[PBEsol ΔSCF on r2SCAN+rVV10 geometries] a-SiO2 functionalized with OH at 4.1 groups/nm², surface O atom (bonded to Si, and to Si of the adsorbate; 0.4 Å below the adsorbate-free surface's top heavy atom) beside the adsorbed product of the step O-H* + SiH(NMe2)3 → O-SiH(NMe2)2* + HNMe2, adsorbate coverage of 0.69 per nm² (remark: its lab check passed, but had no case like this; one small patch, and a learned potential made the glass; the surface is metastable, as it has a lower form; the product may have lower forms): core-level O 1s binding energy (from the vacuum level of the adsorbate-free surface, calibrated to one measured line) = 538.02 eV, core-level O 1s binding-energy shift (relative to the substrate's own line) = -0.14 eV